| compound | space group | system | lab value | functional | remark | result |
|---|---|---|---|---|---|---|
| Te4S5 | #1 | - | - | PBEsol | - | lattice constant a 6.492 Å; lattice constant b 6.722 Å; lattice constant c 6.753 Å |
| Hf2MnAs2 | Cm | - | - | r²SCAN | - | density of states within about 0.4 eV of the Fermi level 0.513 states/eV per atom; spin polarisation near the Fermi level -25.85 %; largest spin moment on one atom 3.780 μB |
| Li3Pb | #225 | neutral V_{Pb} center, 32-atom cell | - | PW91 | - | density of states within about 0.4 eV of the Fermi level 0.325 states/eV per atom |
| CoNiAs2 | Pmma | - | - | PBEsol | - | formation energy -0.32 eV/atom |
| Ag | Fm-3m | - | band gap = 0 eV (a metal, no gap) | optB88-vdW | - | theoretical band gap 0.00 eV |
| TiMoS3Se | P3m1 | neutral Se vacancy, 24-atom cell, from the pure elements | - | PET-MAD-S 1.6 (machine-learned potential) | doubtful: it includes the strain energy of another functional's geometry | formation energy 1.26 eV |
| PtS | P42/mmc | (101) surface, 9.0 Å film | bulk PtS (tetragonal, B17, P42/mmc): optical gap = 0.8 eV (polycrystal) | r²SCAN | - | theoretical band gap 0.55 eV |
| GeSi2 | Imma | (010) surface, 11.7 Å film, hydrogen-capped | - | PBEsol | - | electron affinity 3.67 eV |